DFT results

Mn₃Se₂ in P4mm, tetragonal, [100], [001] shear strain component = +6.75% by r2SCAN (remark: doubtful) -> strain energy 2.501 meV/atom, shear stress 0.603 GPa
Zr3CN in R-3, -1.6% uniaxial strain along [0001] by PET-MAD-S 1.6 (machine-learned potential) -> strain energy 3.201 meV/atom, tension-positive uniaxial stress -4.248 GPa
Ba₃O₉SnTi₂ in P4/mmm, tetragonal, uniaxial strain ε = -1.6% along [001] by PET-OMat-S (machine-learned potential) -> strain energy 2.491 meV/atom, tension-positive uniaxial stress -3.720 GPa
CoNi₃Pd₂ in C2, monoclinic, uniaxial strain ε = -3% along [001] by MACE-MPA-0 (machine-learned potential) (remark: doubtful) -> strain energy -24.96 meV/atom, tension-positive uniaxial stress 2.406 GPa
KFeSSe in Cc, +2.4% biaxial strain in the (001) plane by MACE-MPA-0 (machine-learned potential) (remark: not the ground state) -> strain energy 2.833 meV/atom, mean biaxial stress (tension positive) 0.668 GPa
Cl₂InN₂V in Cm, monoclinic, -2% equibiaxial strain in (100) by LDA -> strain energy 5.865 meV/atom, mean biaxial stress (tension positive) -2.814 GPa
As₂Ge₂Te₅ in P3̄m1, trigonal, under uniaxial strain of +3% in the [112̄0] direction, other dimensions fixed by LDA -> strain energy 7.327 meV/atom, tension-positive uniaxial stress 3.161 GPa
Au2AlPbO4 in P-6m2, +3% biaxial strain in the (0001) plane, other dimensions held by PET-OMat-S (machine-learned potential) -> strain energy 14.22 meV/atom, mean biaxial stress (tension positive) 5.012 GPa
SeSn, two-dimensional structure, biaxial strain ε∥ = +3% by PBEsol -> strain energy 14.13 meV/atom, average in-plane stress (tensile positive) 1.624 N/m
rutile HfO₂, uniaxial strain ε = +1% along [110] by CHGNet 0.3.0 (machine-learned potential) -> strain energy 1.312 meV/atom, tension-positive uniaxial stress 3.306 GPa
Zn8S5Se3 in P3m1, +2% biaxial strain in the (0001) plane by Stillinger-Weber (force field) -> strain energy 6.896 meV/atom, mean biaxial stress (tension positive) 2.619 GPa
CoCu₂Ni in P3m1, trigonal, -3% equibiaxial strain in (0001) by EAM (force field) -> strain energy 24.21 meV/atom, mean biaxial stress (tension positive) -12.08 GPa
MgO₄Zn₃ in P4̄m2, tetragonal, under uniaxial strain of +4.5% in the [110] direction, other dimensions fixed by MACE-MPA-0 (machine-learned potential) -> strain energy 11.67 meV/atom, tension-positive uniaxial stress 6.534 GPa
Si₆Ta₂Ti in C222, orthorhombic, uniaxial strain ε = -0.8% along [100] by PET-MAD-S 1.6 (machine-learned potential) -> strain energy 0.934 meV/atom, tension-positive uniaxial stress -2.607 GPa
In4TeSeS2 in P3m1, -3% biaxial strain in the (0001) plane by MACE-MPA-0+D3(BJ) (machine-learned potential) -> strain energy 14.20 meV/atom, mean biaxial stress (tension positive) -2.697 GPa
O₃Sc₂ in R3̄c, rhombohedral, uniaxial strain ε = -1% along [11̄00] by rev-vdW-DF2 -> strain energy 0.848 meV/atom, tension-positive uniaxial stress -2.308 GPa
AuCoGe₂ in Pmn2₁, orthorhombic, under uniaxial strain of -4.5% in the [100] direction, other dimensions fixed by PET-OMat-S (machine-learned potential) -> strain energy 14.98 meV/atom, tension-positive uniaxial stress -6.976 GPa
Cd₂SeTe in Cm, monoclinic, +1% equibiaxial strain in (001) by PET-OMAD-S (machine-learned potential) -> strain energy 1.436 meV/atom, mean biaxial stress (tension positive) 0.726 GPa
Mg3ZnO4 in R-3m, +1% uniaxial strain along [0001], other dimensions held by PBE -> strain energy 0.885 meV/atom
S₂W, two-dimensional structure, biaxial strain ε∥ = +1.5% by PBE -> strain energy 7.377 meV/atom, average in-plane stress (tensile positive) 2.619 N/m
AgKTe in P4/nmm, tetragonal, uniaxial strain ε = +1% along [100] by PBEsol -> strain energy 0.389 meV/atom, tension-positive uniaxial stress 0.424 GPa
CdSe₂Zn in P3m1, trigonal, +0.5% equibiaxial strain in (0001) by PBEsol -> strain energy 0.261 meV/atom, mean biaxial stress (tension positive) 0.477 GPa
In₄SSe₃ in P3m1, trigonal, +2% biaxial strain parallel to (0001), zero out-of-plane strain by SevenNet-0+D3(BJ) (machine-learned potential) -> strain energy 6.477 meV/atom, mean biaxial stress (tension positive) 1.667 GPa
OPYZn in R3̄m, rhombohedral, -0.8% equibiaxial strain in (101̄0) by PBEsol -> strain energy 1.447 meV/atom, mean biaxial stress (tension positive) -1.736 GPa